{"compound": "cubic KBaScWO6(100) slab", "space_group": "F-43m, cubic", "method": "r2SCAN", "surface energy per unit area [J m⁻²]": 1.15}
{"compound": "K2Ta5N8", "space_group": "P2/m", "method": "r2SCAN", "K0 [GPa]": 182}